First-principles data

InGaAl5As7 (space group Cm), -2% uniaxial strain along [010] by PET-OMat-S (machine-learned potential) → strain energy 3.102 meV/atom, applied uniaxial stress (σ > 0 for tension) -2.038 GPa
ordered GaP0.25As0.75 (space group Amm2), uniaxial strain ∥ [100]: +3.6% by DFT-PBE (remark: doubtful: the gap is so narrow that the bands may be inverted) → effective mass of electrons 0.02 m₀ [measured: GaP0.25As0.75 (alloy, F-43m): electron mass 0.15 m_e (5.7e+18 carriers per cm³, 300 K, n-type, reflectivity and Faraday rotation)]